Simulation summary

We ran r²SCAN on O vacancy with added H near the amorphous SiO2/amorphous InGaZnO4 interface (model 2) (6.6 Å into the amorphous InGaZnO4 from interface 1) (remark: one site in one model; the passivant doesn't stay bonded at the defect; includes a wider rearrangement of the stack; its depth differs with its charge; not checked against measurements) and found that its EB, positive when bound, relative to interstitial H 5.0 Å deep in amorphous InGaZnO4, EF = E_CBM of amorphous InGaZnO4 is 1.53 eV.